Calculated properties

compound & symmetry & case & functional & remark & result \\
\hline
α-cristobalite SiO$_{2}$(101) with a single-silanol surface concentration of 4.9 × 10¹⁴ cm⁻² & - & reaction O-SiH2(NHtBu)* + NH3 → O-SiH(NH2)(NHtBu)* + H2 (co-reactant's ligand exchange; following O-H* + SiH2(NHtBu)2 → O-SiH2(NHtBu)* + tBuNH2; the grafted Si is bonded to one O of the surface), computational cell spanning 1.63 nm^2 & rev-vdW-DF2//r²SCAN+rVV10 & not checked against measurements & reactant adsorption energy (negative if bound) -0.64 eV; net energy change from isolated reactants to isolated products -0.74 eV \\
the Σ51 (117)[1-10] symmetric tilt grain boundary in fcc Cu & - & pulled along its normal at 0 K with the lateral lattice held, 48-site bicrystal 2.5 Å across at its narrowest with boundaries 12 Å apart, 450 eV cutoff, strain counted from the clean bicrystal's length & r²SCAN & not fully relaxed & largest inscribed sphere radius at 24% strain, with atoms treated as points 3.3 angstrom; largest lateral slip between neighbouring atoms at 24% strain 3.3 angstrom \\
cubic indium phosphide & F$\bar{4}$3m & interstitial Cu at the core of the 30° Shockley partial dislocation with In core atoms, Burgers vector 1/6⟨112⟩, line along ⟨110⟩, glide plane (111), core structure: glide set, with its core atoms paired along the line, one defect per 16.7 Å of line & r²SCAN & - & distance between copper and its closest atom in the bulk, charge +1 2.38 angstrom; q_Löwdin(Cu), bulk, defect charge +1 0.81 e \\
reaction NH* → H* + N* on Al-terminated D023-ZrAl$_{3}$(110) & - & - & harmonic transition-state theory on RPBE//rev-vdW-DF2 & - & log10 of the forward rate constant in s⁻¹ at 200 °C -0.7; log10 of the forward rate constant in s⁻¹ at 300 °C 1.8; log10 of the forward rate constant in s⁻¹ at 400 °C 3.5; log10 of the reverse rate constant in s⁻¹ at 300 °C, per site at unit coverages 3.0 \\
MoO$_{2}$Cl$_{2}$* on rutile GeO$_{2}$(110) fluorinated with 5.6 on-top and 5.6 bridging F per nm² & - & coverage 0.93 × 10¹⁴ cm⁻², molecular state & rev-vdW-DF2//r²SCAN+rVV10 & not checked against measurements; depends on the slab's thickness; at best metastable, as a reacted form is lower in r2SCAN+rVV10 & E$_{ad}$ (negative values indicate attraction to the surface) -0.36 eV \\
amorphous oxide of Ga and Zn in the atomic ratio 2:1 & - & Ga atom (bonded to 4 O; 2.48 Å from the defect) at interstitial H (charge +1; as a hydroxyl; nearest metals Ga at 2.4 Å, Zn at 2.5 Å, Ga at 2.5 Å, Ga at 2.6 Å and Zn at 3.3 Å) & r²SCAN & such values missed their lab check; a learned potential made the glass; the sign means little, as η is near 1 & C_Q(⁷¹Ga) -10.7 MHz; asymmetry parameter of the nuclear quadrupole interaction 0.98 \\
3-atom Mn cluster on the clean TiSi$_{2}$ (C54) (001) surface & - & - & r²SCAN+rVV10 & the thin slab distorts; the surface is metastable, as it has a lower form; this method missed its lab check; reactions weren't searched for, so a lower one may exist & energy difference E(surface bonds broken) − E(lowest intact form) -1.26 eV \\
bare Co(0001) surface & - & C atom (in C11H10Co2O5; bonded to O and Co, and to 3 Co of the surface; one of 3 alike) of the adsorbed product of the step CCTBA → CO* + C11H10Co2O5* (CCTBA dissociates at its Co-C bond), adsorption density 1.19 nm⁻² & PBEsol ΔSCF on r²SCAN+rVV10 geometries & not checked against measurements; the product may have lower forms & core-level C 1s binding-energy shift (relative to C bonded to O and Co in gaseous CCTBA, a mean over 6 such atoms, after adding the adsorbate-free surface's work function) -2.50 eV \\
gas-phase RuH$_{2}$Cl$_{2}$···AlH$_{3}$ adduct formed prior to ligand exchange to RuH$_{3}$Cl and AlH$_{2}$Cl & - & S = 1 & r²SCAN-D4//ωB97X-D3(BJ) & not checked against measurements & ΔH(298 K) relative to separated reactants -101.0 kJ mol⁻¹ \\
rearranged form of bare monoclinic HfO2(001), then modified (added HCl: 0.9 per nm²) & - & recoil ejection of Cl from the surface, single recoil event of 6.909 eV, Cl knocked outward at 0° to the surface normal, starting 0.86 Å below the highest atom, 2 Cl-Hf bonds to the substrate, 1.06 nm² supercell at 0 K & r²SCAN molecular dynamics & the fragment may still share charge with the slab where its flight was stopped & normal component of the Cl kinetic energy after 77.71 fs 1.83 eV; normal component of the Cl kinetic energy after 94.21 fs 1.49 eV \\
gaseous MnCp(CO)2(PF3)⁺ & - & doublet, cation of: dicarbonyl(cyclopentadienyl)(trifluorophosphine)manganese & ωB97X-D3(BJ) & - & Cg–Mn–P angle (Cg = Cp ring centroid) 119 degrees \\
FE PbZr$_{0.5}$Ti$_{0.5}$O$_{3}$ (tetragonal, P4mm, (001) orientation) between the Ir-terminated faces of two IrAl(001) electrodes shorted together & - & 17 cation planes thick, ending in (Zr,Ti)O2, ordered alloy, CsCl-type IrAl strained to fit the film, abrupt single-domain model, planes counted from the interface that the polarization points away from & r²SCAN+rVV10 & not checked against measurements; the electrode is strained by up to 5.7% & Fermi-level density of states of cation layer 1 0.049 per eV per cation; Fermi-level density of states of cation layer 2 0.0032 per eV per cation; Fermi-level density of states of cation layer 3 0.0018 per eV per cation; Fermi-level density of states of cation layer 4 0.00011 per eV per cation; Fermi-level density of states of cation layer 5 5.5e-05 per eV per cation; Fermi-level density of states of cation layer 6 4e-06 per eV per cation \\
otherwise clean Si(001)-2×1 & - & reaction CH3* + H* → CH4(g) (recombinative desorption) at facing atoms of two dimer rows (Si-CH3 and Ge-H), 2.36 nm² cell & RPBE//r²SCAN+rVV10 & not checked against measurements; a bare dimer is flat rather than buckled in some state; a structure isn't fully relaxed; includes a rearrangement after desorption & ΔE$_{des}$ (gaseous product) -0.94 eV \\
bare hexagonal La$_{2}$O$_{3}$(0001) & - & etch step SOCl2(g) → Cl (on 2 La) + SOCl (on 1 La and 1 O), with the surface's La-O formed (SOCl2 breaking its S-Cl bond), lateral cell size: 1.20 nm² & r²SCAN+rVV10 & - & computed HOMO–LUMO gap of the thin slab before the step, including surface states 4.46 eV; computed electronic gap of the thin slab model with surface-bound products, counting surface states 3.55 eV \\
amorphous In-Zn oxide (In:Zn = 1:5) & - & O atom (bonded to 2 In and 2 Zn; 3.48 Å from the defect) at interstitial H (charge -1; as a hydroxyl; nearest metals Zn at 2.0 Å, Zn at 2.3 Å, Zn at 2.5 Å, Zn at 2.5 Å and Zn at 2.8 Å) & r²SCAN & not checked against measurements; a learned potential made the glass; it may ionize in a larger cell; metals trap two of the electrons, and in HSE06 such forms are almost never as stable as charge +1; without the cell's charged background, about 0.2 eV higher per unit of positive charge; with the core hole its sign may differ & initial-state O 1s core-level binding energy shift relative to the O average in the defect-free film 0.65 eV; initial-state oxygen 1s core-electron binding energy minus that of the same atom without the defect 0.48 eV \\
wurtzite ZnO & P63mc & Ag on Zn's site next to S on O's site, charge 0, spin 1/2, about C3v symmetry, nucleus: O with 4 Zn at 1.96 to 1.98 Å, 5.41 Å from the atom with the most spin, mean of 3 alike & DD-PBE0 on HSE06 geometries & - & ¹⁷O Fermi contact term -6.36 MHz; electron–nuclear dipolar coupling constant T for ¹⁷O (A∥ = A$_{iso}$ + 2T) -2.52 MHz; ¹⁷O quadrupolar coupling constant C$_{Q}$ -0.57 MHz; N↑ − N↓ in the atom's Voronoi cell 0.015 electrons \\
amorphous Ga-Zn oxide (Ga:Zn = 1:5) & - & O atom (neighbours Zn at 1.84 Å (which has 3 O), Zn at 1.89 Å (4 O), Zn at 1.94 Å (4 O); 2.89 Å from the defect) at an O vacancy (charge 0; the missing O was bonded to 1 Ga and 2 Zn; nearest metals Ga at 1.6 Å, Zn at 1.7 Å, Zn at 2.4 Å, Zn at 2.8 Å and Zn at 2.8 Å), 1 eV broadening, energy scale calibrated to ZnO's measured peak & r²SCAN with half a core hole & such values missed their lab check; a learned potential made the glass & E$_{onset}$ (O K-edge, σ = 0.25 Mb) 531.05 eV; O K-edge XAS centroid (528–548 eV) 538.67 eV; energy of the 1st of 2 peaks in the oxygen K-edge X-ray absorption spectrum 536.5 eV; O K-edge NEXAFS peak energy (2nd peak out of 2) 544.6 eV \\
β-gallium oxide & - & Fe–Zn complex (Fe$_\text{Ga}$–Zn$_\text{Ga}$), charge 0, spin 2, on the Ga site with 4 O at a mean 1.84 Å and the Ga site with 6 O at a mean 2.00 Å, about C1 symmetry, nucleus: Ga with 6 O at 1.92 to 2.06 Å, 3.07 Å from the atom with the most spin & PBEsol on HSE06 geometries & - & C$_{Q}$(⁶⁹Ga) 18.0 MHz; N↑ − N↓ in the atom's Voronoi cell 0.008 electrons \\
CH$_{3}$CH$_{2}$I on the (111) face of iridium precovered by N,N′-dimethylacetamidinate at 2.5 per nm² & - & 1.61 nm² cell, Me-amd: N,N'-dimethylacetamidinate & RPBE//rev-vdW-DF2 & the same calculation in rev-vdW-DF2 missed its lab check on clean surfaces & adsorption energy, with more negative values meaning stronger binding 0.46 eV \\
amorphous Mo36Si54O10 & - & melt-quenched, atoms at rest & r²SCAN + Kubo-Greenwood on PBEsol geometries & this method missed its lab check on glasses; the true value may be far higher, owing to localization; glasses richer in Si come out far too low; its elements have begun to separate, so it may depend on the cell's size; a learned potential made the glass & electrical resistivity in the T → 0 limit 344 uOhm cm \\
amorphous InGaZnO$_{4}$ quenched at 3 K/ps & - & Zn atom (bonded to 4 O; 2.15 Å from the defect) at an O vacancy (charge +2; the missing O was bonded to 2 In and 2 Zn; nearest metals Zn at 2.1 Å, In at 2.2 Å, In at 2.3 Å, Zn at 2.5 Å and Ga at 2.7 Å) & r²SCAN & such values missed their lab check; a learned potential made the glass; includes a lasting rearrangement of the glass & QCC C_Q for Zn-67 19.6 MHz; asymmetry parameter of the nuclear quadrupole interaction 0.40 \\
Sn on Zn's site with added H near the interface of amorphous Al2O3 on ZnO(11-20) & - & at a depth of 2.3 Å in the ZnO from interface 1 & HSE & one site in one model; a metastable level; this method missed its lab check & ε(+2/+1) − E$_{VBM}$, ZnO 1.72 eV \\
an O vacancy near the interface of amorphous La2O3 on amorphous SiO2 & - & 3.1 Å into the amorphous La2O3 from interface 1, at a site bonded to 4 La & HSE & one site in one model; a lower structure may be missing; this method missed its lab check & Hubbard U of the defect level, U_eff, with q = +1 as the middle charge state 0.33 eV \\
MgZnO$_{2}$, Pmc2₁ phase, with 12.5% of Zn replaced by Al (2.6 × 10^21 cm^-3) & - & ordered alloy supercell, periodic charge-neutral doping, pristine r2SCAN lattice constants, SOC not included & LAK on r²SCAN geometries & not checked against measurements & rigid-band Fermi level above the CBM of the pristine host at the same electron density 1.553 eV; g(E$_{F}$) of the undoped host in the rigid-band model at equal electron concentration 3.4e+21 per eV per cm³ \\
hexagonal tantalum disilicide & P6$_{2}$22 & freestanding (10$\bar{1}$1) thin film (t = 1.13 nm), [11$\bar{2}$$\bar{3}$] transport at 300 K, 29-atomic-layer slab with two Si-terminated surfaces, each cleaved 0.67 Å above the underlying Si layer & PBEsol + non-self-consistent spin-orbit coupling on rescaled r²SCAN geometries & not checked against measurements & ballistic conductance per unit width at E − E$_{F}$ = -0.2 eV 3.72 G₀/nm; ballistic conductance per unit width at E − E$_{F}$ = -0.1 eV 3.68 G₀/nm; ballistic conductance per unit width at E − E$_{F}$ = +0.1 eV 3.00 G₀/nm; ballistic conductance per unit width at E − E$_{F}$ = +0.2 eV 2.68 G₀/nm \\
scandium-doped ZrO$_{2}$ in the polar Pca2_1 phase, Sc on 12.5% of cation sites with compensating V_O on 3.12% of O sites & - & (111) epitaxial film, biaxial strain of 0%, alloy modelled by one Zr$_{28}$Sc$_{4}$O$_{62}$ SQS, spatially uniform switching by oxygen transit through the metal planes, via Pbcm & r²SCAN+rVV10 & the polar phase is strongly distorted & mean anion shift relative to the cation sublattice 0.818 angstrom; anion effective charge Z$_{eff}$ averaged over its displacement -2.00 e \\
reactant complex of the gas-phase abstraction Al(CH3CH(CH3)O)(CH3)2 + O → Al(CH3C(CH3)O)(CH3)2 + OH & - & S = 1 & PBE0-D3(BJ)//ωB97X-D3(BJ) & not checked against measurements & ΔH(298 K) relative to separated reactants -152.6 kJ mol⁻¹ \\
alpha-alumina & - & Zr–H complex (Zr$_\text{Al}$–H$_\text{i}$), charge -1, spin 1/2, about C1 symmetry, nucleus: O with 4 Al at 1.85 to 1.99 Å, 3.21 Å from the atom with the most spin & DD-PBE0 on HSE06 geometries & - & ¹⁷O Fermi contact term -6.68 MHz; electron–nuclear dipolar coupling constant T for ¹⁷O (A∥ = A$_{iso}$ + 2T) -0.94 MHz; ¹⁷O quadrupolar coupling constant C$_{Q}$ 2.35 MHz; N↑ − N↓ in the atom's Voronoi cell 0.013 electrons \\
first transition state in the aqueous cleavage of the Si-H bond of Si(OH)3-H by acid hydrolysis with H3O⁺ & - & 3 further explicit waters, etchant at 1 mol/L, associative path; at this point: Si-O forms and H transfer & B3LYP-D4/C-PCM & - & internuclear distance of the scissile Si–H bond to the leaving group 1.461 angstrom; magnitude of the imaginary vibrational frequency 413 cm-1; d(Si–O) of the forming bond 2.696 angstrom; entering group–reaction centre–leaving group angle 73 degrees \\
4H-silicon carbide & P6$_{3}$mc & C–Ti complex (C$_\text{Si}$–Ti$_\text{Si}$), 4H polytype, charge -1, spin 1/2, on the quasi-cubic site of Si and the quasi-cubic site of Si, about C1 symmetry, nucleus: Si with 4 C at 1.83 to 1.90 Å, 3.15 Å from the atom with the most spin & DD-PBE0 on HSE06 geometries & rough, as it's sensitive to the k-mesh; the isotropic part lacks core polarization & isotropic ²⁹Si hyperfine parameter A$_{iso}$ -37.4 MHz; ²⁹Si dipolar hyperfine coupling T (A∥ = a$_{iso}$ + 2T) -1.11 MHz \\
Ge(100)-(2×1), with one H on each dimer atom, after replacing 4.7 H per nm² by F & - & reaction H(surface) + HF(g) → F(surface) + H2(g), 1.28 nm² cell & (RPA+rSE)@PBEsol//r²SCAN+rVV10 & r2SCAN+rVV10 missed its lab check on metals & integral reaction energy at this coverage, averaged from zero coverage -0.52 eV \\
Nb diffusion along the Σ11 (113)[1-10] symmetric tilt grain boundary in fcc Rh & - & - & RPBE & the same calculation in r2SCAN missed its lab check & energy change on segregation from the lowest-energy site in bulk Rh (negative if energetically favourable) -0.04 eV \\